## La4Te3 (space group C2/m)
r2SCAN+rVV10 results
DOS(EF) (with SOC): 0.63 per eV per atom

## triclinic La5MnOs3O16 (space group P-1)
r2SCAN+U results
bulk elastic modulus: 151 GPa

## hexagonal Mg5Pd3Zn (space group P63/mcm)
r2SCAN meta-GGA results
magnitude of the Zn quadrupole coupling constant: 4.59 MHz
maximum zinc nuclear quadrupole resonance (NQR) frequency: 1.38 MHz

## orthorhombic WMo11 (space group Immm)
r2SCAN meta-GGA results
NN Mo–Mo separation: 2.73 Å
W–Mo nearest-neighbor distance: 2.73 Å